Calculated properties

| Formula | Space group | Case | Method | Magnetization M [μ_B/atom] |
|---|---|---|---|---|
| monoclinic Na₃SbCo₂O₆ | C2/m, #12 | parallel spin alignment | AM05 | 0.50 |
| rhombohedral Sc₃CrHf₃N₈ | R3̄m, #166 | - | r2SCAN meta-GGA | 0.18 |
| tetragonal CdCrSi₄O₁₀ | P4/ncc, #130 | at the lattice parameters of MgCrSi₄O₁₀ | vdW-DF-cx | 0.25 |
| trigonal KCdCrBr₆ | P312, #149 | +0.5% equibiaxial strain in (0001) | DD-PBE0 | 0.33 |